Computed values

Within rev-vdW-DF2//r2SCAN+rVV10, the reaction [C2H2N3]* + Ru(tmm)(CO)3 → [C2H2N3]Ru(tmm)(CO)2* + CO (Ru(tmm)(CO)3 = tricarbonyl(trimethylenemethane)ruthenium) at a full inhibitor layer of 1,2,4-triazole (bound by triazole + OH* → C2H2N3* + H2O; 3.4 per nm²) on amorphous SiO2 with 4.1 OH per 100 Å² of surface (cell footprint 1.45 nm²) (remark: not checked against measurements; an unconfirmed saddle; one patch of a glass that a learned potential made; the slab has a lower form) is found to have an E_TS − E(separated reactants) of 1.27 eV and an activation barrier relative to the adsorbed state of 1.78 eV. The reaction N-H* + HfCl4 → N-HfCl3* + HCl at a full inhibitor layer of acetic acid (bound by AcOH + NH2* → C2H3O2* + NH3; 4.3 per nm²) on NH2/NH-terminated amorphous Si3N4 (4.3 NH2/nm², 4.3 NH/nm²) (cell footprint 1.16 nm²) was studied in rev-vdW-DF2//r2SCAN+rVV10 (remark: not checked against measurements; its edge-sharing tetrahedra may be unusually reactive; one patch of a glass that a learned potential made; the slab has a lower form), where its E_TS − E(separated reactants) equals 0.57 eV, its activation barrier relative to the adsorbed state equals 2.08 eV, its change in transition-state energy on inhibition, inhibited minus uninhibited, most favourable site on each surface equals 1.64 eV, its reaction energy with the products still adsorbed, referenced to the separated reactants equals 0.54 eV and its reaction energy from the separated reactants to the separated products equals 0.52 eV.